At the r2SCAN level, LaRu₂SbN [Cmcm] shows a ⟨ε_2^inter⟩ (800–2500 nm) of 27.

At the r2SCAN level, AuRhF₅ [C2/c] shows an effective hole mass parallel to b of 2.0 m0, an effective mass of holes at 3° to the ab-plane normal of 2.5 m0 and a m_h* (3° from a) of 4.8 m0.

According to r2SCAN, In5Sn [C2/m] has a mean atomic volume of 27.0 Å³/atom.

According to r2SCAN+U, TlCdPuBr6 [P-31c] has a distance between the nearest cadmium and bromine atoms of 2.79 Å, a distance between the nearest plutonium and bromine atoms of 2.90 Å and a distance between the nearest thallium and bromine atoms of 3.33 Å.

At the r2SCAN+U+rVV10 shifted to the HSE06 gap level, Rb₃K₃CrCl₈ [C2/m] shows an optical absorption edge at 1 μm⁻¹ (direct transitions only) of 5.64 eV, a calculated optical absorption onset relative to E_g of 2.24 eV, an optical absorption edge at 10 μm⁻¹ (direct transitions only) of 6.31 eV, a direct contribution to the absorption coefficient at 589 nm of 0.00 per μm and an ideal PCE at 0.5 μm absorber thickness (direct transitions only) of 0.2 %.

At the r2SCAN+rVV10 level, C₃₂H₂₈Co₃N₆O₁₀ [P1̄] shows a mean N Bader volume of 13.6 Å³, a mean H Bader volume of 5.9 Å³, a mean Co Bader volume of 10.5 Å³, a mean C Bader volume of 9.5 Å³ and a mean O Bader volume of 16.1 Å³.

At the r2SCAN level, A-site-ordered spinel LiInCr₄S₈ shows an energy above the convex hull of 0.0 meV/atom, a cohesive energy (E_coh) of 4.07 eV atom⁻¹ and a mass per unit volume of 3.68 g/cc.

According to r2SCAN+rVV10, Ca(NH₃)₂Br₂ [C2/m] has a modulus of the nitrogen nuclear quadrupole coupling e²Qq/h of 3.46 MHz, a highest-frequency N NQR line of 2.63 MHz, a zz component of the Br electric-field-gradient tensor in its principal axis system of -5.42 ×10²¹ V/m², an EFG asymmetry (Br) of 0.23, a modulus of the bromine nuclear quadrupole coupling e²Qq/h of 40.5 MHz and a highest-frequency Br NQR line of 20.4 MHz.

According to r2SCAN, LaAg4Al2 [I4/mmm] has a λ at the reflectance dip of 720 nm and a reflectance at the local minimum of the reflection spectrum of 54 %.

According to r2SCAN+U shifted to the HSE06 gap, Cr2UO6 [P-31m] has an optical absorption edge at 1 μm⁻¹ (direct transitions only) of 2.87 eV, a calculated optical absorption onset relative to E_g of 0.05 eV, an optical absorption edge at 10 μm⁻¹ (direct transitions only) of 3.34 eV, a direct contribution to the absorption coefficient at 589 nm of 0.00 per μm and an ideal PCE at 0.5 μm absorber thickness (direct transitions only) of 5.8 %.

At the r2SCAN level, AuZn₂ [I4/mmm] shows a ρλ figure of merit along the worst transport axis of 9.35 ×10⁻¹⁶ Ω m².

According to r2SCAN+rVV10, Y₅PSe₅ [C2/m] has an interband part of Im ε(ω) at a photon energy of 0.5 eV of 1.1, an interband part of Im ε(ω) at a photon energy of 0.75 eV of 1.2, an interband part of Im ε(ω) at a photon energy of 1 eV of 6.8, an interband part of Im ε(ω) at a photon energy of 1.25 eV of 5.1, an interband part of Im ε(ω) at a photon energy of 1.5 eV of 2.4 and an interband part of Im ε(ω) at a photon energy of 2 eV of 0.91.

At the r2SCAN+rVV10 shifted to the HSE06 gap level, BaSb₂F₈ [C2/m] shows a static refractive index n(0) of 1.68, a clamped-ion dielectric permittivity ε(∞) of 2.84, an optical constant n at 589 nm of 1.71, a long-wavelength birefringence of 0.080, a Δn at 589 nm of 0.088 and a V-number of 42.

At the r2SCAN shifted to the HSE06 gap level, CsH₂ [C2/m] shows a static refractive index n(0) of 1.62, a clamped-ion dielectric permittivity ε(∞) of 2.62, an optical constant n at 589 nm of 1.67, a long-wavelength birefringence of 0.048, a Δn at 589 nm of 0.060 and a V-number of 15.

According to r2SCAN+rVV10, BaPdP₂ [Amm2] has a mean Ba Bader volume of 27.1 Å³, a mean Pd Bader volume of 23.3 Å³ and a mean P Bader volume of 23.8 Å³.

At the HSE06 level, Ba₂EuCl₇ [P2₁/c] shows a calculated minimum direct band gap of 1.98 eV.